DFT results

[DFT (PBEsol)] orthorhombic CoPdNi4Si12 (Cmmm) (remark: doubtful): formation energy referenced to the I4/mmm phases of CoNi2Si6 and PdNi2Si6 = 7.249 meV/atom